At the r2SCAN+rVV10 level, HfLaAsO₆ [No. 149] shows a net magnetization of 0.00 μ_B/atom. At the r2SCAN level, SrY3HfN5 [Immm] shows a net magnetization of 0.00 μ_B/atom. According to r2SCAN+rVV10, KAgMnTe2 [P4/nmm] has a net magnetization of 0.00 μ_B/atom. At the r2SCAN level, InMg₂C [No. 147] shows a net magnetization of 0.00 μ_B/atom. At the r2SCAN level, Ni₂YC₂ [No. 6] (remark: the magnetic order is undecided) shows a net magnetization of 0.12 μ_B/atom. According to r2SCAN, Ru₂Mg₂O₇ [No. 98] has a net magnetization of 0.00 μ_B/atom. At the HSE06 level, B₂SO₆ [No. 72] shows a net magnetization of 0.00 μ_B/atom. At the r2SCAN level, Sn₃Ru₆WLu₂ [No. 71] shows a net magnetization of 0.00 μ_B/atom. According to r2SCAN, Ni₃Co₈ [No. 12] has a net magnetization of 1.52 μ_B/atom. According to r2SCAN, potassium nitrate phase IV [No. 62] has a net magnetization of 0.00 μ_B/atom. According to PBEsol, MoLaN₃ [No. 161] has a net magnetization of 0.00 μ_B/atom. According to r2SCAN+rVV10, CaYTe2 [P63/mmc] (remark: the magnetic order is undecided) has a net magnetization of 0.00 μ_B/atom. According to HSEsol, PaRbS₃ [No. 63] has a net magnetization of 0.00 μ_B/atom. According to r2SCAN, Ga₅P₃Se₂S [No. 25] has a net magnetization of 0.00 μ_B/atom. According to r2SCAN+rVV10, WCu₃Se₅ [No. 194] has a net magnetization of 0.00 μ_B/atom. According to r2SCAN+rVV10, ZnCd₃Se₄ [No. 215] has a net magnetization of 0.00 μ_B/atom. At the r2SCAN level, Rh₅Co₃ [No. 115] shows a net magnetization of 1.41 μ_B/atom. At the PBEsol level, Mo₆V₃Mg₂N₁₂ [No. 162] shows a net magnetization of 0.00 μ_B/atom. According to r2SCAN+rVV10, CoSiTe₄ [No. 164] has a net magnetization of 0.00 μ_B/atom. At the r2SCAN+rVV10 level, Mo₄Te₃ [No. 25] shows a net magnetization of 0.00 μ_B/atom. According to r2SCAN+rVV10, AuGaHfS4 [Imma] has a net magnetization of 0.00 μ_B/atom. According to r2SCAN, Rh₃Fe₂Nb [No. 123] has a net magnetization of 1.21 μ_B/atom. According to PBEsol, Mg2Fe2SnGe [P4mm] has a net magnetization of 0.00 μ_B/atom. According to r2SCAN, ZrCo2Ag [P3] (remark: the magnetic order is undecided) has a net magnetization of 0.55 μ_B/atom.